Calculated properties

Crystal & Space group & Functional & Calculated band gap [eV] \\
\hline
GaNH2 & P-3m1 & r2SCAN+rVV10 & 3.57 \\
rhombohedral RbNaI$_{2}$ & R$\bar{3}$m & DD-RSH-CAM with spin-orbit coupling & 5.94 \\